Task: estimate the GGA-PBEsol result for ordered Al0.5In0.5P0.25As0.25Sb0.5 (Fmm2, No. 42) (uniaxial [100] strain of +2%) (remark: without LO-TO splitting).
Answer: top optical phonon 349 cm-1